{"compound": "hexagonal TbCuAl", "space_group": "P-62m, no. 189", "method": "DFT (r2SCAN)", "formation energy per atom [eV/atom]": -0.49}
{"compound": "zinc-blende ZnPo", "method": "HSEsol", "formation energy per atom [eV/atom]": -0.34}
{"compound": "Sr2Al6O11", "space_group": "Pnnm", "method": "r2SCAN0", "formation energy per atom [eV/atom]": -3.39}
{"compound": "rhombohedral CsPd2O3", "space_group": "R-3m, no. 166", "method": "DFT (r2SCAN)", "formation energy per atom [eV/atom]": -0.89}
{"compound": "monoclinic La2NiRhO6", "space_group": "P2_1/c, no. 14", "method": "DFT (r2SCAN)", "formation energy per atom [eV/atom]": -2.44}
{"compound": "KInTe2", "space_group": "I4/mcm", "method": "DFT (r2SCAN)", "formation energy per atom [eV/atom]": -0.89}
{"compound": "monoclinic MgP4", "space_group": "P2_1/c, no. 14", "method": "DFT (r2SCAN)", "formation energy per atom [eV/atom]": -0.40}
{"compound": "monoclinic Cu3TeS2", "space_group": "C2/m, no. 12", "method": "hybrid DFT (HSE06)", "formation energy per atom [eV/atom]": -0.14}
{"compound": "tetragonal Pt8Ga2As", "space_group": "P4/mmm, no. 123", "method": "DFT (r2SCAN)", "formation energy per atom [eV/atom]": -0.41}
{"compound": "rock-salt BaS", "method": "r2SCAN+rVV10", "formation energy per atom [eV/atom]": -2.45, "experimental value": "formation enthalpy -464 kJ/mol (298 K)"}
{"compound": "monoclinic InGa3N4", "space_group": "Cm, no. 8", "method": "DFT (r2SCAN)", "formation energy per atom [eV/atom]": -0.46}
{"compound": "monoclinic Y5CuTe4", "space_group": "C2/m, no. 12", "method": "r2SCAN+rVV10", "formation energy per atom [eV/atom]": -1.32}
{"compound": "BiSe4S", "space_group": "P2/m", "method": "rev-vdW-DF2", "formation energy per atom [eV/atom]": 0.01}
{"compound": "monoclinic Sb4P3S", "space_group": "Pm, no. 6", "method": "r2SCAN+rVV10", "formation energy per atom [eV/atom]": 0.08}
{"compound": "orthorhombic Nd3Ni2Ge2", "space_group": "Pbcm, no. 57", "method": "DFT (r2SCAN)", "formation energy per atom [eV/atom]": -0.67}
{"compound": "Cu2InAlS4", "space_group": "I-4", "method": "DFT (r2SCAN)", "formation energy per atom [eV/atom]": -0.81}